Calculated properties

aniline adsorbed on bare monoclinic ZrO2(-111), coverage 0.75 per nm², intact
functional: r2SCAN+rVV10
minimum N-Zr distance between adsorbate N and surface Zr: 2.48 Å
length of the shortest N-H···O H-bond, measured from the adsorbate H atom to the acceptor: 2.20 Å
largest change in C-N bond length on adsorption: 0.041 Å
largest change in N-H bond length on adsorption: 0.017 Å